First-principles data

r2SCAN predicts that YBa2Au3O6 [#123] (keeping the YBa2Cu3O6 lattice) has a mean nearest-neighbour distance of 2.113 Å and an average Au-site bond length (first coordination sphere) of 1.944 Å. r2SCAN predicts that Cd2GeSiP4 [#82] (keeping the Pb2GeSiP4 lattice) has a mean nearest-neighbour distance of 2.455 Å and a mean distance d_avg of the 4 nearest atoms from the Cd site of 2.870 Å. r2SCAN predicts that GeAs2S2Te2 [#44] (keeping the GeSb2S2Te2 lattice) has a mean nearest-neighbour distance of 2.407 Å and a mean distance d_avg of the 6 nearest atoms from the As site of 2.941 Å. r2SCAN predicts that RhCo2Ir2Al5 [#123] (keeping the RhCo2Ni2Al5 lattice) has a mean nearest-neighbour distance of 2.467 Å and a mean distance d_avg of the 8 nearest atoms from the Ir site of 2.536 Å. r2SCAN gives ordered Ge0.1875Si0.8125 [#160] (keeping the Sn3Si13 lattice) a mean nearest-neighbour distance of 2.438 Å and a mean distance d_avg of the 4 nearest atoms from the Ge site of 2.466 Å. r2SCAN predicts that TaAs [#109] ([110]–[001] shear strain: +3.6%) has a mean nearest-neighbour distance of 2.594 Å, a minimum first-shell distance around Ta of 2.594 Å and a maximum first-shell Ta–neighbour separation r_max of 2.630 Å. PBEsol gives NbMnGaC [#187] (keeping the VMnGaC lattice) a mean nearest-neighbour distance of 2.121 Å and a mean distance d_avg of the 3 nearest atoms from the Nb site of 2.137 Å. r2SCAN predicts that NbV2O6 [P42/mnm] (on the lattice of NbMo2O6) has a mean nearest-neighbour distance of 1.958 Å and a mean distance d_avg of the 6 nearest atoms from the V site of 2.016 Å.